crystal; space group; system; theory; remark; result
Pd3CuZn2; P4/mmm; neutral Cu vacancy, 24-atom cell; r2SCAN-L; -; density of states within about 0.4 eV of the Fermi level 0.284 states/eV per atom
Hf6GaSb2; P-62m; point defect As_Sb, 1 out of 6; r2SCAN+rVV10; -; density of states within about 0.4 eV of the Fermi level 0.343 states/eV per atom
TiPdGe; P-62m; point defect Sb_Pd, 1 out of 9; r²SCAN; -; density of states within about 0.4 eV of the Fermi level 0.649 states/eV per atom
Sc4TiN4; I4/m; point defect Zr_Sc, 1 out of 16; r2SCAN+SOC; -; density of states within about 0.4 eV of the Fermi level 0.435 states/eV per atom
PtPd9Au2; P4/mmm; -; TM; -; density of states within about 0.4 eV of the Fermi level 1.494 states/eV per atom
Y2PdGa; P2_1/m; point defect Zn_Pd, 1 out of 8; HSE; doubtful: the k-mesh, or the interpolation on it, may be too coarse; density of states within about 0.4 eV of the Fermi level 0.442 states/eV per atom
Ca2Au4Ga3Sn; P-4m2; -; HSEsol; -; density of states within about 0.4 eV of the Fermi level 0.336 states/eV per atom
Sc4CN; P2/m; -; GGA-PBEsol; -; density of states within about 0.4 eV of the Fermi level 0.832 states/eV per atom
LaPt4Zn; Cmmm; point defect Li_Zn, 1 out of 6; OFR2; -; density of states within about 0.4 eV of the Fermi level 0.433 states/eV per atom
Mo3B2; P4/mbm; -; r²SCAN; -; density of states within about 0.4 eV of the Fermi level 0.481 states/eV per atom
Ir5Pd; P-3m1; -; r²SCAN; -; density of states within about 0.4 eV of the Fermi level 1.013 states/eV per atom
Rh2PtIn; I4/mmm; point defect Ag_In, 1 out of 8; r2SCAN+rVV10+SOC; -; density of states within about 0.4 eV of the Fermi level 1.027 states/eV per atom
RuCo5; P-3m1; point defect Ir_Co (site 4 of 5), 10% Ir doping; HSE; -; "density of states within about 0.4 eV of the Fermi level 0.387 states/eV per atom; spin polarisation near the Fermi level 0.91 %; net spin moment of the cell 19.2 μB; largest spin moment on one atom 2.276 μB"
Hf4CN; Cmmm; point defect Ta_Hf (next to 2 C and 1 N), 1 out of 16; GGA-PBEsol; -; density of states within about 0.4 eV of the Fermi level 0.465 states/eV per atom
Sc3PTe; P-1; -; HISS; -; density of states within about 0.4 eV of the Fermi level 0.537 states/eV per atom
L12 TiRh3; -; -; LDA (VWN); -; density of states within about 0.4 eV of the Fermi level 0.899 states/eV per atom
CrIr7; Fm-3m; -; OFR2; -; "density of states within about 0.4 eV of the Fermi level 0.835 states/eV per atom; spin polarisation near the Fermi level 14.73 %; largest spin moment on one atom 2.329 μB"
TaWSSe3; P-6m2; neutral point defect Va_Se (site 3 of 3), 36-atom supercell; r2SCAN+SOC; -; density of states within about 0.4 eV of the Fermi level 0.389 states/eV per atom
orthorhombic palladium monosilicide; -; point defect As_Pd, 1 out of 16; GGA-PBEsol; -; density of states within about 0.4 eV of the Fermi level 0.315 states/eV per atom
NiCu6Zn; P4/mmm; -; AM05; -; density of states within about 0.4 eV of the Fermi level 0.367 states/eV per atom
Ba2Mg3Al; R-3m; neutral point defect Mg_Ba, 24-atom supercell; r²SCAN; -; density of states within about 0.4 eV of the Fermi level 0.703 states/eV per atom
Pt3CuAl6; P3m1; neutral point defect Pt_i, 40-atom supercell; r2SCAN-L; -; density of states within about 0.4 eV of the Fermi level 0.188 states/eV per atom
Sc2IrNi3; R-3m; neutral point defect Va_Ni, 24-atom supercell; GGA-PBEsol; -; density of states within about 0.4 eV of the Fermi level 0.905 states/eV per atom
HfTiBi; Pnma; -; AM05; -; density of states within about 0.4 eV of the Fermi level 0.833 states/eV per atom
PtNi2Cu3Al6; P4mm; -; MGGAC; -; density of states within about 0.4 eV of the Fermi level 0.238 states/eV per atom
Pt6PdAl; P4/mmm; -; r2SCAN+rVV10; -; density of states within about 0.4 eV of the Fermi level 0.887 states/eV per atom
Pt2In3; P-3m1; point defect Bi_In (6-fold site), 1 out of 18; GGA-PBEsol; -; density of states within about 0.4 eV of the Fermi level 0.285 states/eV per atom
LaRh2P2; Fmmm; Te substituting for P (4-fold site), 1 in 12; GGA-PBEsol; -; density of states within about 0.4 eV of the Fermi level 0.427 states/eV per atom
Ba2MoS4; I4/mmm; -; HSE; doubtful: a missing or small moment may come from starting with too little spin, or none; density of states within about 0.4 eV of the Fermi level 0.344 states/eV per atom
SrMgLaIn; F-43m; -; HSE; -; density of states within about 0.4 eV of the Fermi level 0.524 states/eV per atom
Au4GeBi2; P21/m; neutral Bi vacancy (next to 6 Au and 1 Ge), 28-atom cell; HISS; -; density of states within about 0.4 eV of the Fermi level 0.333 states/eV per atom
theta-tantalum(III) nitride; P-6m2; point defect Pd_Ta, 1 out of 18; GGA-PBEsol; -; density of states within about 0.4 eV of the Fermi level 0.147 states/eV per atom